r²SCAN run on monoclinic Cu2RuO5 in #15 finished: V/N = 10.7 Å^3/atom
r²SCAN+U+rVV10 run on trigonal Cr2(CO3)3 in #165 finished: V/N = 9.7 Å^3/atom